{"compound": "m-hafnium dioxide", "system": "Hf-site Mg, M_tot = 1 μ_B at q = -1, M_tot = 0 μ_B at q = -2", "method": "r2SCAN meta-GGA", "remark": "one charge is never the lowest (negative U); such barriers missed their lab check, and real ones can be far lower", "classical capture barrier from the configuration-coordinate curves (electron capture at charge -1) [eV]": 2.00}
{"compound": "amorphous SiO₂ with a methylated surface, used as a model of SiOCH, having 2.8 Si-CH₃ and 1.4 OH per square nanometer", "system": "tricarbonyl(trimethylenemethane)ruthenium adsorbed on a full inhibitor layer of butylphosphonic acid (bound by BuPO3H2 + OH* → PC4H10O3* + H2O; 0.7 per nm²), 1.45 nm² supercell", "method": "r2SCAN+rVV10", "remark": "not checked against measurements; one patch of a glass that a learned potential made; the slab may have a lower form", "molecular adsorption energy (negative if bound) [eV]": -0.60}
{"compound": "InGaZnO₄ (indium gallium zinc oxide)", "space_group": "P2/m", "system": "O-site N, cation-ordered model, O sublattice site surrounded by 2 Ga + 2 Zn at 1.99 Å on average, spin moment 2 μB at charge +1 and 1 μB at charge 0, higher-energy local minimum at charge 0", "method": "DD-r2SCAN", "remark": "one charge is never the lowest (negative U)", "transition level above valence band (+1/0) [eV]": 1.37, "transition level below conduction band (+1/0) [eV]": 2.72}
{"compound": "an adlayer of atomic Si on Ru(10-11)", "system": "0.93 nm² cell", "method": "RPBE//rev-vdW-DF2", "mean formation energy per adsorbate (17.3 per nm², against SiH4(g) and H2(g)) [eV]": -0.82, "mean formation energy per adsorbate (19.4 per nm², against SiH4(g) and H2(g)) [eV]": -0.69}
{"compound": "amorphous mixed oxide of indium, gallium and zinc in the atomic proportions 1:1:2", "system": "O atom (bonded to 1 In, 1 Ga and 1 Zn at 1.82 to 2.04 Å), non-defective cell, melt-quench realization 5", "method": "LAK on r2SCAN geometries", "remark": "such values missed their lab check; a learned potential made the glass", "quadrupole coupling C_Q of ¹⁷O [MHz]": 4.88}
{"compound": "amorphous MoO₃ with 4.1 OH/nm² (model of the native oxide on Mo)", "system": "bis(acetylacetonato)dioxomolybdenum adsorbed, 1.46 nm² supercell", "method": "r2SCAN+rVV10", "remark": "one patch of a glass that a learned potential made", "shortest distance from the molecule's O to the surface's H [Å]": 1.57, "elongation of the molecule's most stretched Mo-O bond on adsorption [%]": 4, "net Bader charge of the adsorbed molecule [e]": 0.12}
{"compound": "c-elemental silicon", "system": "complex formed by In on a lattice site and Au on a lattice site, M_tot = 2 μ_B at q = 0, M_tot = 1 μ_B at q = -1", "method": "HSE06 hybrid DFT", "remark": "the spin is unsure; such values missed their lab check", "relaxation energy (charge 0, from the geometry of charge -1) [eV]": 0.13, "Huang Rhys factor (charge 0, from the geometry of charge -1)": 9.4, "effective phonon energy (charge 0, along the 0/-1 configuration coordinate) [meV]": 14, "relaxation energy (charge -1, from the geometry of charge 0) [eV]": 0.14, "Huang Rhys factor (charge -1, from the geometry of charge 0)": 9.6, "effective phonon energy (charge -1, along the 0/-1 configuration coordinate) [meV]": 14}
{"compound": "cubic gallium(III) arsenide", "system": "Ga-site Ag, -2 charge state, 1 × 10²⁰ defects per cm³, excluding phonon scattering by free carriers", "method": "HSE06 (partly with r2SCAN force constants) + T-matrix and Boltzmann transport", "remark": "the same calculation in r2SCAN missed its lab check on dopants that give free carriers", "lattice thermal conductivity at 300 K (with only the defect's mass change) [W/(m K)]": 40.6}
{"compound": "CHC(C)OH* dissociation to CHC(C)O* + H* at the (211) surface of iridium", "method": "r2SCAN+rVV10//rev-vdW-DF2", "remark": "the same calculation in rev-vdW-DF2 missed its lab check", "activation barrier from the adsorbed reactant [eV]": 0.78}
{"compound": "HfSiO4", "space_group": "I41/amd", "system": "interstitial F, in the growth that favours it most, with chemical potentials relative to the elements of -2.73 eV for F", "method": "r2SCAN with HSE06 band edges + a polaron self-interaction correction", "remark": "a lower state may be missing; not checked against measurements", "formation energy with Fermi level at valence band top (charge 0) [eV]": 3.75}
{"compound": "reaction MoCl* → Mo* + Cl* on Mo(321) precovered with 7.2 Cl per nm²", "system": "surface cell area 1.11 nm²", "method": "RPBE//rev-vdW-DF2", "remark": "the barrier may be far too high, as the path may not begin at the reactant's lowest pose; the saddle has no imaginary mode on a rigid slab; the layer rearranges into a higher form than its reference, and a lower one may exist", "energy of the transition state less that on the clean surface, both relative to the gas [eV]": 3.12}
{"compound": "thermal ALD of RuSi on Ru/Si-terminated CsCl-type RuSi(110) from Ru(CO)5, then SiH4, then H2", "system": "doses: 10 Pa for 2 s then 100 Pa for 10 s then 100 Pa for 10 s, with 5 s purges", "method": "a mean-field microkinetic model on r2SCAN+rVV10//rev-vdW-DF2 (worse than guessing on published processes)", "remark": "this model missed its lab check; growth from the precursor alone may be false; the model has no sink for the precursor's carbon, so any that stays limits growth; unlimited, CVD-like growth from an endless supply of gas, off the film's composition, with solid C favoured", "net Ru growth per cycle (200 °C) [atoms/nm²]": 78, "net Si growth per cycle (200 °C) [atoms/nm²]": 120, "net Ru growth per cycle (400 °C) [atoms/nm²]": 130000, "net Si growth per cycle (400 °C) [atoms/nm²]": 200000}
{"compound": "amorphous Al₂O₃ surface bearing 7.2 OH groups per nm²", "system": "reaction O-H* + MoCl5 → O-MoCl4* + HCl at a full inhibitor layer of pyrrole (bound by pyrrole + OH* → C4H4N* + H2O; 2.7 per nm²), 1.11 nm² supercell", "method": "r2SCAN+rVV10", "remark": "not checked against measurements; one patch of a glass that a learned potential made; the separated products may be too high; the slab has a lower form", "reaction energy (from the separated reactants to the separated products) [eV]": -0.45}
{"compound": "tetragonal P42/nmc HfO₂ with La and Nb substituting 6.25% and 6.25% of the cations, respectively", "system": "cell and ions relaxed to zero stress, single Hf₂₈La₂Nb₂O₆₄ SQS cell", "method": "r2SCAN meta-GGA", "remark": "the same calculation in r2SCAN+rVV10 missed its lab check; the tetragonal cell is distorted, and is tetragonal only on average", "energy relative to the polar Pca21 phase [meV per formula unit]": 37.5}
{"compound": "AuCu₃", "space_group": "Pm-3m", "system": "superlattice intrinsic stacking fault on (111), displacement vector 1/3[-1-12], under 2% biaxial compression in the fault plane", "method": "r2SCAN meta-GGA", "remark": "rough", "expansion normal to the fault [Å]": 0.02}
{"compound": "wurtzite GaN", "space_group": "P63mc", "system": "Mn on Ga's site, charge -1, 5 unpaired electrons, no free-carrier scattering, averaged over directions", "method": "r2SCAN + T-matrix and Boltzmann transport", "remark": "this method missed its lab check on dopants that give free carriers; the defect's scattering is probably a little low; leaves out scattering by the defect's spin or reorientation", "threshold defect concentration (lowering the lattice thermal conductivity at 300 K by 10%) [cm⁻³]": 2.3e+19, "threshold defect concentration (lowering the lattice thermal conductivity at 300 K by 50%) [cm⁻³]": 3.2e+20}